{"formula": "HfOsGe", "sg": "P-62m", "case": "r2SCAN structure", "xc": "r2SCAN+SOC", "resistivity–mean free path product for transport along a, constant-λ approximation [×10⁻¹⁶ Ω m²]": 41.3, "(ρ₀λ)_c, constant mean free path [×10⁻¹⁶ Ω m²]": 7.31, "product of bulk resistivity and electron mean free path ρ0λ (constant λ, conductivity averaged over directions) [×10⁻¹⁶ Ω m²]": 16.2}
{"formula": "O-precovered Ru(0001) (5.9 O per nm²) with adsorbed SiH3SiH2", "case": "1.02 nm² cell", "xc": "r2SCAN+rVV10//rev-vdW-DF2", "remark": "the same calculation in rev-vdW-DF2 missed its lab check on clean surfaces; an adsorbate has partly split; an adsorbed state may be short-lived", "change in adsorption energy relative to the clean surface (positive = weaker binding) [eV]": 1.13}
{"formula": "InGaZnO4 (amorphous)", "case": "O atom (bonded to 3 In; 3.19 Å from the defect) at interstitial H (charge -1; as a hydroxyl; nearest metals Zn at 2.6 Å, Ga at 2.7 Å, In at 2.7 Å, Zn at 2.8 Å and Ga at 2.8 Å)", "xc": "HSE06 on r2SCAN geometries", "remark": "such values missed their lab check; a learned potential made the glass; metals trap two of the electrons, and in HSE06 such forms are almost never as stable as charge +1", "¹⁷O quadrupole coupling constant (C_Q) [MHz]": 5.69}
{"formula": "gaseous Ga(NEt2)2⁻", "case": "anion of: bis(diethylamido)gallium", "xc": "ωB97M-V//ωB97X-D3(BJ)", "multiplicity of the electronic ground state": 1}